Computed values

PBEsol predicts that Cu3RhCo2Al6 (Cmmm) has a cell volume per atom of 12 Å^3/atom.